Simulation summary

At the BEEF-vdW level, Hf3ZrMo6Cr2 [R3m, no. 160] shows a formation energy from the elements of -0.12 eV per atom.